Ag-containing Σ7 (0001) CSL twist boundary in hcp Ru, on Ru sites, solute coverage 0.75 atoms/nm² | r2SCAN | minimum Ag–Ru separation 2.51 Å | Bader partial charge on the Ag solute -0.11 e | additional expansion perpendicular to the boundary plane vs. the clean boundary 0.02 Å
Ag substituting for Al at the Σ3 (111)[1-10] symmetric tilt grain boundary in CsCl-type RuAl, 6.49 solute atoms per nm² | r2SCAN | minimum Ag–Ru separation 2.72 Å | minimum Ag–Al separation 3.17 Å | Bader partial charge on the Ag solute -0.07 e | additional expansion perpendicular to the boundary plane vs. the clean boundary 0.18 Å